Crystal; Symmetry; Case; Method; Remark; top zone-centre optical mode [1/cm]
Ge4S3Se; R-3m; -; PET-OMAD-S (machine-learned potential); without LO-TO splitting; 249
RuCuTi2; P4/mmm, tetragonal; -; PET-OMat-S (machine-learned potential); without LO-TO splitting; 320
ordered Cd0.5Zn0.5S0.5Se0.5; P3m1, trigonal; (0001) biaxial strain, ε∥ = +2%, ε⊥ = 0; PBE; without LO-TO splitting; 252
CuZnS2; P3m1, trigonal; (0001) biaxial strain, ε∥ = +3%, ε⊥ = 0; PET-MAD-S 1.6 (machine-learned potential); without LO-TO splitting; 296